* IrSiV (Pnma, #62), without spin polarization: r²SCAN calculated band-gap energy 0.00 eV
* BiFHgOSe (P4/nmm, #129): HSE06 calculated band-gap energy 2.12 eV
* HfNbO6Y (Pc, #7): r²SCAN calculated band-gap energy 3.86 eV
* Li3P3Y2 (R-3m, #166): HSE06 calculated band-gap energy 0.27 eV
* NaPbNbTcO6 (Cm): HSE06 calculated band-gap energy 1.56 eV
* Ca2Ni3O6 (C2/m, #12): r2SCAN+U calculated band-gap energy 1.18 eV
* I2O2W (Imm2, #44): HSE06 calculated band-gap energy 0.57 eV
* Cl5K4Rb (I4/m, #87): r2SCAN+rVV10 calculated band-gap energy 5.01 eV
* C2N4S2 (C2/m, #12): r2SCAN+D4 calculated band-gap energy 2.09 eV
* Cl2CsLi5Te2 (C222, #21): PBE calculated band-gap energy 2.35 eV
* Al2ScZr (R3m, #160): r²SCAN calculated band-gap energy 0.00 eV
* B2P (R32): PBE calculated band-gap energy 0.00 eV
* AsF3Li6 (P4/nmm, #129): HSE06 calculated band-gap energy 1.55 eV
* HNaO6P2 (P1, #1): HSE06 calculated band-gap energy 7.25 eV
* CrHO4Si (Pm, #6): r2SCAN+U calculated band-gap energy 3.56 eV
* Ag2C6CuN6Na3 (C2/m, #12): HSE06 calculated band-gap energy 3.64 eV